The (110) surface of BeGeN2 in I-42d (4.4 Å film) was studied in DFT (PBEsol), where its surface formation energy equals 2.4 J/m².
WTiSi2C4 in P3m1 was studied in PET-MAD-S 1.6 (machine-learned potential), where its E_form equals -0.1 eV atom⁻¹.
Within r2SCAN+SOC, a Cu substitutional on Au (CuAu) (12-fold site) in MgAu5Al in P4/mmm (1 in 20) is found to have a D(E) averaged from about 0.4 eV below to about 0.4 eV above E_F of 0.281 states/eV per atom.
Within rev-vdW-DF2, a (010) slab of Mg2HgSe3 in Cc (12.7 Å film) is found to have an ionisation energy of 6.1 eV.